{"compound": "wurtzite AlN with In on 8.33% of the cation sites", "system": "stress-free, one quasi-random Al44In4N48 cell", "method": "r²SCAN+rVV10", "density [g/cm³]": 3.735, "effective polar phonon frequency (perpendicular to c) [cm-1]": 655, "effective polar phonon frequency (along c) [cm-1]": 602}
{"compound": "VSi2", "space_group": "P6_222", "system": "vacancies created by randomly removing Si atoms, 9% of Si sites, equivalent to 5.8 per 100 total lattice sites", "method": "DFT (PBEsol)", "density [g/cm³]": 4.60, "volume change from the perfect crystal with as many sites (uncertain by 0.5 points or more) [%]": -1.3}
{"compound": "solid Mo(C12H21N2)2(NtBu)O (C12H21N2 has SMILES Cc1c(C(C)(C)C)n[n-]c1C(C)(C)C)", "system": "molecular crystal, space group P-1, Z = 4 in the primitive cell", "method": "rev-vdW-DF2", "density [g/cm³]": 1.253}
{"compound": "wurtzite AlN with Zn on 8.33% of the cation sites and Zr on 8.33% of the cation sites", "system": "(0001) film at +2% biaxial strain, one quasi-random Al40Zn4Zr4N48 cell", "method": "r²SCAN+rVV10", "density [g/cm³]": 3.694, "effective polar phonon frequency (perpendicular to c) [cm-1]": 599, "effective polar phonon frequency (along c) [cm-1]": 506}
{"compound": "wz-Al0.67Sc0.33N with a cation-site Y concentration of 16.7%", "system": "(0001) film, biaxial strain ε = +2%, one quasi-random cation arrangement in an Al24Sc16Y8N48 cell", "method": "r²SCAN+rVV10", "density [g/cm³]": 3.760, "effective polar phonon frequency (perpendicular to c) [cm-1]": 536, "effective polar phonon frequency (along c) [cm-1]": 381}
{"compound": "wz-AlN with a cation-site B concentration of 16.7%", "system": "(0001) film, biaxial strain ε = +1%, one quasi-random cation arrangement in an Al40B8N48 cell", "method": "r²SCAN+rVV10", "density [g/cm³]": 3.283, "effective polar phonon frequency (perpendicular to c) [cm-1]": 625, "effective polar phonon frequency (along c) [cm-1]": 612}
{"compound": "HfN", "space_group": "Fm-3m", "system": "vacancies created by randomly removing Hf atoms, 24% of Hf sites, equivalent to 12.0 per 100 total lattice sites", "method": "DFT (PBEsol)", "density [g/cm³]": 11.0, "volume change from the perfect crystal with as many sites (uncertain by 0.5 points or more) [%]": -0.1}
{"compound": "Hf0.5Zr0.5O2:Si (Pca2₁, Si on 6.25% of cation sites)", "system": "(111) film, biaxial strain ε = -1%, one quasi-random cation arrangement in a Hf15Zr15Si2O64 cell", "method": "r²SCAN+rVV10", "density [g/cm³]": 8.047, "effective polar phonon frequency [cm-1]": 292}